Task: estimate the GGA-PBE result for WC-type NbN (at 5 GPa).
Answer: density of states within about 0.2 eV of the Fermi level 0.114 states/eV per atom

Q: What does SCAN give for tetragonal TaRuSr2O6 (#123) (ε_biax = +1.6% in the (001) plane)?
A: The density of states within about 0.2 eV of the Fermi level is 0.207 states/eV per atom, the spin polarisation near the Fermi level is -84.61 % and the largest spin moment on one atom is 0.776 μB.

Task: estimate the r²SCAN+rVV10 result for Ti2SiPb (P-6m2) (-0.5% biaxial strain in the (0001) plane).
Answer: density of states within about 0.2 eV of the Fermi level 0.566 states/eV per atom

Task: estimate the r²SCAN result for orthorhombic NbRuO4 (#65).
Answer: density of states within about 0.2 eV of the Fermi level 0.516 states/eV per atom, spin polarisation near the Fermi level -69.18 % and largest spin moment on one atom 0.842 μB

Q: What does revPBE give for tetragonal AlInCoRu (#99)?
A: The density of states within about 0.2 eV of the Fermi level is 0.730 states/eV per atom and the mean Fermi velocity is 2.974 10⁵ m/s.

Q: What does LAK give for Ni3Al4 (C2/m)?
A: The density of states within about 0.2 eV of the Fermi level is 0.480 states/eV per atom.

Task: estimate the GGA-PBEsol result for Pd (Fm-3m) (+1% uniaxial strain along [111], other dimensions held).
Answer: density of states within about 0.2 eV of the Fermi level 2.161 states/eV per atom, mean Fermi velocity 2.920 10⁵ m/s, energy relative to the unstrained cell 1.152 meV/atom and uniaxial stress, positive in tension 2.933 GPa

Task: estimate the GGA-PBEsol result for LaZnSn (Ima2) (+1.6% uniaxial strain along [010], other dimensions held).
Answer: density of states within about 0.2 eV of the Fermi level 0.583 states/eV per atom

Q: What does GGA-PBE give for TaNbW2Mo2 (Amm2) (-2% uniaxial strain along [010])?
A: The density of states within about 0.2 eV of the Fermi level is 0.475 states/eV per atom.

Q: What does vdW-DF-cx give for Au3Bi3In2Sn (P3m1)?
A: The density of states within about 0.2 eV of the Fermi level is 0.414 states/eV per atom.

Q: What does r²SCAN give for monoclinic Sn4CuAu3 (#10) (under uniaxial strain of +3% in the [001] direction, other dimensions fixed)?
A: The density of states within about 0.2 eV of the Fermi level is 0.329 states/eV per atom, the energy relative to the unstrained cell is 5.902 meV/atom and the uniaxial stress, positive in tension is 2.973 GPa.

Q: What does GGA-PBEsol give for HfC (Fm-3m) (on the lattice of HfN)?
A: The density of states within about 0.2 eV of the Fermi level is 0.143 states/eV per atom.

Q: What does GGA-PBEsol give for hexagonal Be (#194) (ε_biax = +1.6% in the (0001) plane)?
A: The density of states within about 0.2 eV of the Fermi level is 0.064 states/eV per atom and the mean in-plane stress, positive in tension is 5.237 GPa.

Q: What does DFT-LDA give for Pb2CGe (P3m1)?
A: The density of states within about 0.2 eV of the Fermi level is 0.322 states/eV per atom.

Q: What does r²SCAN give for beta′-AgZn (Pm-3m)?
A: The density of states within about 0.2 eV of the Fermi level is 0.234 states/eV per atom and the mean Fermi velocity is 14.69 10⁵ m/s.

Q: What does DFT-LDA give for rock-salt ZrC?
A: The density of states within about 0.2 eV of the Fermi level is 0.150 states/eV per atom.